Calculated properties

reaction Mo(CH2CHCH2)Cp(CO)2* → Mo(CH2CHCH)Cp(CO)2* + H* on Mo(110) precovered with 9.1 NH per nm², in-plane cell area 1.75 nm²
functional: RPBE//rev-vdW-DF2
remark: the layer has a lower arrangement that the search missed; the layer rearranges into a higher form than its reference, and a lower one may exist; it binds differently on the clean surface
ΔETS relative to the clean surface (gas-phase reference for both): 3.12 eV

dissociation of adsorbed Ir(hfac)(CO)2 into adsorbed Ir(CF3C(O)CC(CF3)O)(CO)2 and adsorbed H on Ir(111) carrying 4.3 preadsorbed C2H5 per nm², 1.61 nm² cell, hfac: hexafluoroacetylacetonate
functional: RPBE//rev-vdW-DF2
remark: the barrier may be too high, as the path starts above the reactants' lowest state
ΔETS relative to the clean surface (gas-phase reference for both): 2.72 eV